DFT results

## ScCuOSe [No. 166]
PBEsol results
computed band gap E$_{g}$: 0.6 eV

## SnC [No. 186], [11-20] axis strained by +1.6%, remaining dimensions unchanged
r2SCAN results
harmonic mean of the directional hole effective masses: 0.219 m_0
E$_{strained}$ − E$_{unstrained}$: 3.281 meV per atom
uniaxial stress (tension positive): 4.205 GPa